First-principles data

Within r²SCAN+rVV10, Cl-exchanged α-cristobalite SiO₂(101) (initially 4.9 single silanols per nm², 2.5 OH per nm² replaced by Cl) (1.63 nm² surface cell) is found to have a highest occupied level of the slab (relative to vacuum) of -8.47 eV and a lowest unoccupied level of the slab (relative to vacuum) of -1.75 eV. Within r2SCAN meta-GGA, an In atom (with a share of the trapped electrons; neighbours O at 2.15, 2.18, 2.31 and 2.35 Å; nearest metal Zn at 2.64 Å; 2.8 Å from the defect) at interstitial H (charge -1; as a hydroxyl; nearest metals Ga at 2.5 Å, In at 2.8 Å, Zn at 3.1 Å, Ga at 3.2 Å and Zn at 5.4 Å) in low-density a-InGaZnO₄ model with ρ = 5.24 g·cm⁻³ (remark: not checked against measurements; a learned potential made the glass; it may ionize in a larger cell; metals trap two of the electrons, and in HSE06 such forms are almost never as stable as charge +1; includes a lasting rearrangement of the glass; without the cell's charged background, about 0.2 eV higher per unit of positive charge; with the core hole its sign may differ) is found to have an initial-state In 1s binding-energy shift (relative to its element's mean in the defect-free film) of 0.08 eV and an initial-state In 1s binding-energy shift (relative to the same atom without the defect) of -0.77 eV.